formula; symmetry; case; functional; result
CoFe; No. 166; -; PBE; "a 2.538 Å; length of lattice vector c 12.26 Å"
MoSeTe; No. 186; As_Se center, 1 out of 8; PBE+D3(BJ); "a 3.399 Å; length of lattice vector c 12.91 Å; ⟨dNN⟩ (dopant site, 3-fold coordination) 2.527 Å; relative variation of the volume per atom -1.211 %"
TaSi5C6; No. 156; N_C center (site 3 of 6), 1 out of 24; PBE; "a 3.128 Å; length of lattice vector c 15.72 Å; ⟨dNN⟩ (dopant site, 4-fold coordination) 1.945 Å; relative variation of the volume per atom -0.377 %"
HfZr; P-6m2; -; PBEsol; "a 3.174 Å; length of lattice vector c 5.060 Å; volumetric mass density 10.14 g/cc; mean NN distance 3.124 Å; minimum atomic pair distance r_min 3.124 Å"